Computed values

We ran DFT-HSE06 on a 2D sheet of CdZnCl4 and found that its calculated minimum direct energy gap is 5.685 eV. We ran DFT-PBEsol on ilmenite SnCdO3 (R-3) (-0.5% biaxial strain parallel to (0001)) and found that its volume per atom is 13 Å³ per atom.